Simulation summary

At the r2SCAN+rVV10 level, C<sub>16</sub>H<sub>8</sub>Cl<sub>2</sub>Cu<sub>2</sub>N<sub>4</sub>O<sub>2</sub> in P-1, no. 2 shows a formation energy from the elements of -0.14 eV per atom.
According to r²SCAN, Ag7NbS6 in Pc has a formation energy from the elements of -0.35 eV per atom.
At the r²SCAN level, Zr2Pd2Zn in P4/mbm shows a formation energy from the elements of -0.57 eV per atom.
According to r²SCAN, rhombohedral PuAgF6 in R-3, No. 148 has a formation energy from the elements of -2.88 eV per atom.
At the r²SCAN level, CaSr<sub>6</sub>Ba<sub>10</sub> in P-31m, no. 162 shows a formation energy from the elements of 0.04 eV per atom.
According to r²SCAN, TlLi<sub>2</sub>PS<sub>4</sub> in I-42m, no. 121 has a formation energy from the elements of -0.89 eV per atom.
According to r²SCAN, Mg14HfZr in Pm has a formation energy from the elements of 0.04 eV per atom.
At the r²SCAN level, Ga<sub>8</sub>Pt<sub>3</sub>Y<sub>3</sub> in C2/m, no. 12 shows a formation energy from the elements of -0.86 eV per atom.
At the r2SCAN+rVV10 level, In<sub>2</sub>CuRbBr<sub>8</sub> in R-3, no. 148 shows a formation energy from the elements of -1.02 eV per atom.
At the r²SCAN level, Ni<sub>2</sub>Y<sub>3</sub>Ge<sub>3</sub> in Cmcm, no. 63 shows a formation energy from the elements of -0.88 eV per atom.
According to r²SCAN, PdZrSi<sub>3</sub> in P2/m, no. 10 has a formation energy from the elements of -0.53 eV per atom.
According to r2SCAN+rVV10, AuMgKTe<sub>2</sub> in Cmme, no. 67 has a formation energy from the elements of -0.81 eV per atom.